Calculated properties

Within r²SCAN+SOC, Ca4Ag16Bi3Sb (space group P-43m) (remark: doubtful: it includes the strain energy of another functional's geometry) is found to have a ΔE<sub>mix</sub> vs. F-43m CaAg<sub>4</sub>Bi and F-43m CaAg<sub>4</sub>Sb of -1.234 meV per atom.
Within r²SCAN+SOC, Ca2Ag8BiSb (space group P-4m2) (remark: doubtful: it includes the strain energy of another functional's geometry) is found to have a ΔE<sub>mix</sub> vs. F-43m CaAg<sub>4</sub>Bi and F-43m CaAg<sub>4</sub>Sb of -1.666 meV per atom.